1. BeTe2Zn (I-42d), B at the Zn position, on 1 of 8 sublattice sites: HSE06 (remark: doubtful: it includes the strain energy of another functional's geometry) ΔE_sub 4.05 eV
2. HfNiPt2 (P4/mmm): PBEsol D(E) averaged from about 0.4 eV below to about 0.4 eV above E_F 0.270 states/eV per atom